First-principles data

Within DFT-r2SCAN, ScTiFeSi$_{2}$ (scandium titanium iron silicide) [#12] is found to have a number of electrons in occupied 3p states per Si atom of 3.1 and a Si 3p-band center vs. E$_{F}$ (occupied states) of -3.33 eV.

Ag2Zr(SeO3)2F2 [Cmce] was studied in DFT-r2SCAN, where its number of electrons in occupied 2p states per O atom equals 4.9, its VBM-referenced center of mass of the occupied O 2p partial DOS equals -3.85 eV, its number of electrons in occupied 2p states per F atom equals 5.6 and its VBM-referenced center of mass of the occupied F 2p partial DOS equals -4.56 eV.

Within DFT-r2SCAN, hcp zinc [#194] is found to have a number of electrons in occupied 3d states per Zn atom of 10 and a Zn 3d-band center vs. E$_{F}$ (occupied states) of -7.98 eV.

CrHf$_{3}$Te$_{8}$ (chromium hafnium telluride) [#166] was studied in r2SCAN+rVV10, where its number of electrons in occupied 3d states per Cr atom equals 4.9, its Cr 3d-band center vs. E$_{F}$ (occupied states) equals -1.94 eV, its number of electrons in occupied 5d states per Hf atom equals 2.8, its number of electrons in occupied 5s states per Te atom equals 1.8, its Te 5s-band center vs. E$_{F}$ (occupied states) equals -10.82 eV and its number of electrons in occupied 5p states per Te atom equals 4.4.

Within DFT-r2SCAN, the Rh-Pt-Cu compound RhPt$_{6}$Cu [#123] is found to have a number of electrons in occupied 4d states per Rh atom of 8.2, a Rh 4d-band center vs. E$_{F}$ (occupied states) of -2.81 eV, a number of electrons in occupied 5d states per Pt atom of 8.9, a Pt 5d-band center vs. E$_{F}$ (occupied states) of -3.53 eV, a number of electrons in occupied 3d states per Cu atom of 9.7 and a Cu 3d-band center vs. E$_{F}$ (occupied states) of -2.25 eV.

Within DFT-r2SCAN, the Ca-Au-Sn compound Ca$_{4}$Au$_{3}$Sn [#25] is found to have a number of electrons in occupied 5d states per Au atom of 9.8, an Au 5d-band center vs. E$_{F}$ (occupied states) of -4.67 eV, a number of electrons in occupied 5s states per Sn atom of 1.7, a Sn 5s-band center vs. E$_{F}$ (occupied states) of -7.19 eV, a number of electrons in occupied 5p states per Sn atom of 3.9 and a Sn 5p-band center vs. E$_{F}$ (occupied states) of -1.80 eV.

Rb$_{2}$LaCeSe$_{4}$ (rubidium lanthanum cerium selenide) [#10] was studied in r2SCAN+rVV10, where its number of electrons in occupied 4f states per Ce atom equals 1.2, its VBM-referenced center of mass of the occupied Ce 4f partial DOS equals -0.23 eV, its number of electrons in occupied 4p states per Se atom equals 4.8 and its VBM-referenced center of mass of the occupied Se 4p partial DOS equals -2.53 eV.

Within DFT-r2SCAN, Am$_{6}$ZnSi$_{2}$S$_{14}$ [#143] is found to have a number of electrons in occupied 3p states per S atom of 4.6 and a S 3p-band center vs. E$_{F}$ (occupied states) of -2.70 eV.